{"formula": "Ni2AgAu", "sg": "P2/m", "xc": "r2SCAN", "density of states within about 0.2 eV of the Fermi energy [states/eV per atom]": 0.750, "average band velocity magnitude at E_F [10⁵ m/s]": 3.543, "electron spin polarization in an energy window around E_F [%]": -62.31, "largest local spin magnetic moment μ_spin [μ_B]": 0.775}